{"compound": "hydroxylated m-ZrO2(-111) with 4.5 × 10¹⁴ bridging OH/cm²", "system": "reaction O-H* + Hf(NMe2)4 → O-Hf(NMe2)3* + HNMe2 (Hf(NMe2)4 = tetrakis(dimethylamido)hafnium) at a full inhibitor layer of butanal (bound by butanal + H* → C4H9O*; 3.0 per nm²), less one molecule per cell,, simulation cell cross-section 1.33 nm²", "method": "rev-vdW-DF2//r2SCAN+rVV10", "remark": "not checked against measurements; an unconfirmed saddle", "transition-state energy referenced to the reactants at infinite separation [eV]": -1.03, "activation barrier from the adsorbed state [eV]": 0.48, "shift of the transition-state energy by the inhibitor, inhibited less uninhibited surface, each at its best site [eV]": 0.86}
{"compound": "orthorhombic Pca2_1 ZrO2 with La and Y on 6.25% and 6.25% of the cation sites and compensating V_O on 3.12% of the O sites", "system": "zero external stress, random alloy modelled by one Zr28La2Y2O62 SQS", "method": "HSE06 hybrid DFT", "remark": "not checked against measurements; the polar phase is strongly distorted", "computed E_gap (counting any defect levels) [eV]": 5.2}
{"compound": "equilibrium in water between reactants [VOF4(H2O)]⁻ + HF and products [VF5(OH)]⁻ + H2O", "method": "r2SCAN-D4/SMD//B3LYP-D4 with no outer waters", "remark": "not checked against measurements, and ωB97M-V/SMD's mean absolute error on binding constants is 8.1 log units", "decimal logarithm of the equilibrium constant K at 25 °C": -10.3}
{"compound": "H-covered Si(001)-2×1 with unrebonded SB steps", "system": "reaction SnCl4(g) + H* → SnCl3* + HCl(g) (exchange with a surface group; the two bonds swap partners) at a surface Si atom at a step's edge, 4.73 nm² cell", "method": "r2SCAN+rVV10", "zero-point vibrational contribution to the activation energy out of the adsorbed precursor state [eV]": -0.12, "ZPE correction to the transition state energy, referenced to the separated reactants [eV]": -0.11, "ZPE correction to the adsorption energy of the unreacted adsorbed state [eV]": 0.01, "ZPE contribution to the overall reaction energy, with reactants and products both at infinite separation [eV]": -0.04}
{"compound": "alpha-Al2O3", "space_group": "R-3c", "system": "interstitial C, net spin 1 μB at charge -1 and 0 μB at charge -2", "method": "DD-r2SCAN", "E(−/2−) - E_VBM [eV]": 6.60, "E_CBM - E(−/2−) [eV]": 3.55}
{"compound": "polar orthorhombic (Pca21) Hf0.5Zr0.5O2 with Ce on 25% of the cation sites", "system": "stress-free, one quasi-random Hf12Zr12Ce8O64 cell", "method": "HSE06 hybrid DFT", "remark": "not checked against measurements; the polar phase is strongly distorted", "computed E_gap (counting any defect levels) [eV]": 3.9}
{"compound": "copper (111) surface, bare before adsorption, with 13.7 × 10¹⁴ F atoms/cm² adsorbed", "system": "0.66 nm^2 surface supercell", "method": "RPBE//r2SCAN+rVV10", "remark": "a rebuilt layer, which a real surface needn't reach; r2SCAN+rVV10 missed its lab check on level shifts", "vacuum level relative to the Fermi level [eV]": 6.01, "ΔWF vs. unmodified surface [eV]": 1.35}
{"compound": "gaseous LaCl3(PH3)", "method": "PBE0-D3(BJ)", "magnitude of the dipole moment [D]": 1.44, "HOMO energy, E_HOMO [eV]": -8.55, "computed ΔE_HOMO-LUMO [eV]": 6.98, "zero-point energy (ZPE) [kJ/mol]": 75.7, "standard-state entropy at 298 K [J/(mol K)]": 434, "harmonic wavenumber of the most intense infrared absorption [cm⁻¹]": 318}
{"compound": "dissociative electron ionisation of isolated Ir(CO)(PH3) (products: Ir(PH3), CO⁺, 2 e⁻)", "method": "B2GP-PLYP-D3(BJ)//ωB97X-D3(BJ)", "remark": "not checked against measurements", "thermochemical threshold at 0 K [eV]": 16.53}
{"compound": "polar orthorhombic (Pca21) HfO2 with Ba on 3.12% of the cation sites and compensating vacancies on 1.56% of the O sites", "system": "(111) film at +3% biaxial strain, one quasi-random Hf31BaO63 cell", "method": "r2SCAN meta-GGA", "remark": "not checked against measurements", "a [Å]": 5.358, "cell length b [Å]": 5.098, "unit-cell dimension along the c axis [Å]": 5.133}
{"compound": "rock-salt MgO", "system": "La-on-Mg substitution, chemical potentials referenced to the elemental phases", "method": "r2SCAN with HSE06 band edges", "remark": "not checked against measurements", "defect formation energy with E_F halfway between the VBM and CBM [eV]": 2.20, "lowest-formation-energy charge state at midgap [e]": 1}
{"compound": "bare Ru(0001) slab", "system": "reaction [C6H5N]H* + SiH(NMe2)3 → [C6H5N]SiH(NMe2)2* + HNMe2 (SiH(NMe2)3 = tris(dimethylamino)silane) at a full inhibitor layer of aniline (bound by aniline → C6H6N* + ½ H2; 1.9 per nm²), simulation cell cross-section 1.57 nm²", "method": "r2SCAN+rVV10", "shorter active H-N distance in the transition state [Å]": 1.24, "longer reacting H–N bond distance at the saddle point [Å]": 1.29, "shorter active Si-N distance in the transition state [Å]": 1.83, "longer reacting Si–N bond distance at the saddle point [Å]": 2.08}